Simulation summary

When iodine at a substitutional site in trigonal tellurium (1 out of 27) is calculated with PBE+D3(BJ), the substitutional energy is 0.00 eV.
When gallium at the silicon position in HgLi4Rh2Si [No. 160] (1 out of 4) is calculated with PBE (remark: doubtful: it includes the strain energy of another functional's geometry), the substitutional energy is 0.35 eV.
We ran PBE on Sn substituting for Ir in IrO2 [P42/mnm] (1 in 8) (remark: doubtful: it includes the strain energy of another functional's geometry) and found that its substitutional energy is -1.02 eV.
We ran MACE-MPA-0 (machine-learned potential) on V substituting for Ti in ZrTiTe4 [P2/m] (1 in 4) (remark: doubtful: it includes the strain energy of another functional's geometry) and found that its substitutional energy is 1.33 eV.
When iron at the tungsten position in TaTe4W [No. 187] (1 out of 4) is calculated with MACE-MPA-0 (machine-learned potential) (remark: doubtful: it includes the strain energy of another functional's geometry), the substitutional energy is 0.78 eV.
We ran PET-MAD-S 1.6 (machine-learned potential) on Cd substituting for Na in NaYS2 [R-3m] (1 in 7) and found that its substitutional energy is 2.23 eV.
When aluminum at the silicon position in HfSiV [No. 129] (1 out of 8) is calculated with PBEsol, the substitutional energy is 1.80 eV.
We ran LDA on bismuth at the sulfur position in 3R-tantalum carbosulfide (1 out of 14) (remark: doubtful: it includes the strain energy of another functional's geometry) and found that its substitutional energy is 2.11 eV.
We ran PBEsol on gallium at the iron position in FeNi3 [No. 139] (1 out of 8) and found that its substitutional energy is -0.85 eV.
We ran MACE-MPA-0 (machine-learned potential) on bismuth at the tin position in O8Si3Sn [No. 71] (1 out of 4) and found that its substitutional energy is 3.75 eV.
When iron at the tin position (next to 3 S and 3 Se) in a sheet of S2Se4Sn3 (1 out of 9) is calculated with SevenNet-0 (machine-learned potential), the substitutional energy is 0.60 eV.
When antimony at the tellurium position in beryllium telluride [No. 216] (1 out of 16) is calculated with PBE (remark: doubtful: it includes the strain energy of another functional's geometry), the substitutional energy is 1.70 eV.
When Bi substituting for Te in RuTe2 [Pa-3] (1 in 16) is calculated with PBE, the substitutional energy is 1.17 eV.
We ran PBE on Sn substituting for Al (site 1 of 4) in Ti3Al5 [Pmmm] (1 in 20) (remark: doubtful: it includes the strain energy of another functional's geometry) and found that its substitutional energy is 0.52 eV.
When yttrium at the calcium position in calcium disilicide [No. 12] (1 out of 12) is calculated with LDA, the substitutional energy is -0.31 eV.
We ran PET-OMat-S (machine-learned potential) on silver at the zinc position in Mg4O5Zn [No. 166] (1 out of 4) and found that its substitutional energy is 3.58 eV.
We ran PET-OMat-S (machine-learned potential) on iodine at the selenium position (site 1 of 2) in S2SeZn3 [No. 156] (1 out of 8) and found that its substitutional energy is 1.12 eV.
When P substituting for Si in 3C-SiC [F-43m] (1 in 16) is calculated with PBE+D3(BJ) (remark: doubtful: it includes the strain energy of another functional's geometry), the substitutional energy is 1.36 eV.
We ran LDA on germanium at the arsenic position (site 2 of 7) in As7Ga2In6P [No. 6] (1 out of 14) (remark: doubtful: it includes the strain energy of another functional's geometry) and found that its substitutional energy is 1.18 eV.
When sodium at the cadmium position in CaCdF4 [No. 123] (1 out of 4) is calculated with PET-OMat-S (machine-learned potential), the substitutional energy is 1.27 eV.
When Ga substituting for Sn in SnMgO2 [P21/m] (1 in 8) is calculated with WC (remark: doubtful: it includes the strain energy of another functional's geometry), the substitutional energy is 0.67 eV.
When oxygen at the phosphorus position (9-fold site) in MgP4Rh6 [No. 187] (1 out of 12) is calculated with PBEsol, the substitutional energy is 3.14 eV.
We ran PBE+D3(BJ) on Te substituting for Se (next to 3 Hf) in Hf2ZrSe6 [C2/m] (1 in 36) and found that its substitutional energy is 0.85 eV.
We ran PET-MAD-S 1.6 (machine-learned potential) on W substituting for Hf (site 2 of 3) in Hf5Zr [P-6m2] (1 in 20) and found that its substitutional energy is 1.37 eV.